First-principles data

| compound | case | functional | remark | result |
|---|---|---|---|---|
| otherwise hydrogen-covered silicon (001)-(2×1) surface | reaction SiH2Cl* + H* → SiH2* + HCl(g) (elimination from an adsorbed fragment; the group's Cl leaves with the other site's H, and its Si atom bonds to that site) at the two atoms of one dimer (Si-SiH2Cl and Si-H), periodic surface cell, 2.36 nm² | transition-state theory on rev-vdW-DF2//r²SCAN+rVV10 | not checked against measurements | log10 of the rate constant of crossing the barrier in s⁻¹ (from the start of the path, 400 °C) -4.9; log10 of the rate constant of crossing the barrier in s⁻¹ (from the start of the path, 600 °C) -0.8; log10 of the rate constant of crossing the barrier in s⁻¹ (from the start of the path, 800 °C) 1.8; log10 of the rate constant of crossing the barrier in s⁻¹ (from the start of the path, 1000 °C) 3.6 |
| amorphous SiO2 functionalized with Si-CH3 at 4.1 groups per nm² | etch step (*O)3Si(CH3) + HF(g) + NH3(g) → (*O)2SiF(CH3) + *OH + NH3(g) (HF breaking the Si-O back bond, with NH3 as the proton's relay), Si site with initial Si-O bond lengths of 1.61, 1.64 and 1.66 Å and Si-C of 1.84 Å, cleavage of the 1.66 Å bond, 1.45 nm² surface cell | transition-state theory on r²SCAN+rVV10 | this method missed its lab check on barriers; may include the release of crowding strain; one patch of a glass that a learned potential made; one site of one small amorphous model | log10 of the rate constant of crossing the barrier in s⁻¹ (from the adsorbed state, 25 °C) 5.8; log10 of the rate constant of crossing the barrier in s⁻¹ (from the adsorbed state, 250 °C) 8.3; log10 of the rate constant of crossing the barrier in s⁻¹ (from the adsorbed state, 600 °C) 9.6 |
| otherwise H-covered Si(001)-2×1 with unrebonded SB steps | reaction Br* + H* → HBr(g) (recombinative desorption) at two neighbouring atoms of a step's edge (Ge-Br and Ge-H), 4.73 nm² cell | transition-state theory on HSE06-D3(BJ)//r²SCAN+rVV10 with a CCSD(T) cluster correction | r2SCAN+rVV10 missed its lab check on barriers; a spin crossing wasn't calculated; a state with two lone dangling bonds may have a lower, spin-polarized form; the products lie above the transition state; the saddle may be that of another motion | log10 of the rate constant of crossing the barrier in s⁻¹ (400 °C) -6.3; log10 of the rate constant of crossing the barrier in s⁻¹ (600 °C) -1.8; log10 of the rate constant of crossing the barrier in s⁻¹ (800 °C) 1.0; log10 of the rate constant of crossing the barrier in s⁻¹ (1000 °C) 3.0 |